## monoclinic HfO2 (No. 14), H-S pair (H(i)–S(O)), on O bonded to 3 Hf at 2.08 Å on average, magnetization 1 μB per cell at charge 0 and 0 μB per cell at charge -1
HISS results
remark: one charge is never the lowest (negative U); the host also self-traps holes; from an extrapolated curve; such barriers missed their lab check, and real ones can be far lower
hole capture barrier E_b (classical, CCD, initial charge state q = -1): 0.64 eV